Calculated properties

Calculations on the etch step (*O)3SiF + HF(g) → (*O)2SiF2 + *OH (HF breaking the Si-O back bond; biaxially strained by -2%) on (101)-oriented α-cristobalite SiO₂ with 4.9 single surface silanol groups per square nanometer (periodic slab with a lateral area of 1.57 nm²) with transition-state theory on RPBE//r2SCAN+rVV10 (remark: r2SCAN+rVV10 missed its lab check on barriers; a lower path may exist) yield a log10 of the forward rate per vacant site (s⁻¹) from the gas at a reactant partial pressure of 1 Torr and 25 °C of -20.2, a log10 of the forward rate per vacant site (s⁻¹) from the gas at a reactant partial pressure of 1 Torr and 250 °C of -10.5, a log10 of the forward rate per vacant site (s⁻¹) from the gas at a reactant partial pressure of 1 Torr and 600 °C of -5.2, a log10(k/s⁻¹) for barrier crossing from the adsorbed state at 25 °C of -15.7, a log10(k/s⁻¹) for barrier crossing from the adsorbed state at 250 °C of -3.7 and a log10(k/s⁻¹) for barrier crossing from the adsorbed state at 600 °C of 2.7.